According to LDA, neutral V$_\text{W}$ (site 2 of 2) in PtIr$_{5}$W$_{2}$ in No. 38 (32-atom supercell, elemental reference states) (remark: doubtful: it includes the strain energy of another functional's geometry) has an energy of formation of 2.5 eV.